NbLa$_2$O$_5$ (space group I4/m), neutral F$_\text{i}$ center, 32-atom supercell, referenced to the pure elements; PBEsol; defect formation energy -1.56 eV